Simulation summary

Crystal  Space group  Method  Result
FeRu₂RhAl₅  Cmcm, No. 63  r²SCAN  density 6.87 g/cm³; energy above competing phases 62 meV/atom; cohesive energy 5.24 eV/atom; states at Fermi level 0.28 per eV per atom
Zr₂SiN₄  Fddd, No. 70  r²SCAN  density 5.30 g/cm³; energy above competing phases 91 meV/atom; cohesive energy 6.57 eV/atom
Ba₂OSe  P4/nmm, No. 129  r²SCAN+rVV10  density 5.28 g/cm³; energy above competing phases 29 meV/atom; cohesive energy 5.08 eV/atom
GeMoO₄  P2/c, No. 13  r²SCAN  density 6.42 g/cm³; energy above competing phases 61 meV/atom; cohesive energy 5.38 eV/atom
Cu₅InO₄  P2/c, No. 13  r²SCAN  density 6.51 g/cm³; energy above competing phases 63 meV/atom; cohesive energy 4.11 eV/atom
Zr₂SBr₂  R3̄m, No. 166  r²SCAN+D4  density 5.59 g/cm³; energy above competing phases 105 meV/atom; states at Fermi level 0.07 per eV per atom
Cu2TiO3(SeO3)  P-1  r²SCAN+rVV10  density 4.78 g/cm³; energy above competing phases 101 meV/atom; cohesive energy 4.79 eV/atom
Ho₂CrO₂S₄  Immm, No. 71  r²SCAN+rVV10  density 5.22 g/cm³; energy above competing phases 273 meV/atom
Mo₅B₃  I4/mcm, No. 140  r²SCAN  density 9.05 g/cm³; energy above competing phases 24 meV/atom; cohesive energy 6.21 eV/atom; states at Fermi level 0.48 per eV per atom
Mn₂FeF₆  P4₂/mnm, No. 136  r²SCAN+U  density 4.01 g/cm³; energy above competing phases 2 meV/atom
MnBe3AlB  R3m  r²SCAN  density 3.87 g/cm³; cohesive energy 4.20 eV/atom; states at Fermi level 0.208 per eV per atom
Co₄Pd₁₂S₇  I4̄3m, No. 217  r²SCAN  density 8.30 g/cm³; energy above competing phases 55 meV/atom; cohesive energy 4.13 eV/atom; states at Fermi level 0.35 per eV per atom